First-principles data

ordered Sr4.5Ca0.5Si3 (C2/m, no. 12), Sc substitutional on Sr (ScSr) (4-fold site), sublattice concentration 1/18; r²SCAN+SOC; substitution energy: 0.14 eV
MnK6Te4 (P63mc, no. 186), neutral Te vacancy defect (VTe) (8-fold site), 44-atom supercell; PBEsol; net spin magnetic moment per cell: 20 Bohr magnetons; largest atomic spin magnetic moment: 4.269 Bohr magnetons